Computed values

A neutral Ge interstitial in Ge11Si [P-4m2] (24-atom cell) was studied in r2SCAN meta-GGA, where its displacement d_max of the most displaced host atom equals 1.441 Å.
Within HSE03, an isolated sheet of trigonal MnS2 [P-3m1] (N = 2 layers) is found to have a net magnetic moment μ of 1.0 μ_B/atom.